Computed values

Q: What does rev-vdW-DF2 give for adsorbed W(C6H6)2 on Si-terminated tetragonal WSi2(112)?
A: The ΔZPVE on adsorption is 0.08 eV, the net Bader charge of the adsorbate is 0.48 e, the work function change upon adsorption at one adsorbate per 1.66 nm² is -1.66 eV and the highest harmonic wavenumber of the adsorbate is 3107 cm-1.

Q: What does HSE06 ΔSCF on r²SCAN+rVV10 geometries give for an O atom (bonded to C; accepting an H bond from O) of gaseous 2,2,6,6-tetramethyl-3,5-heptanedione (enol) (Hthd) (gas phase, single molecule)?
A: The O 1s BE (vs. E_vac, one-point calibration to experiment) is 536.93 eV and the O 1s core-level shift with respect to O bound to 2 H atoms in gaseous H2O is -2.97 eV.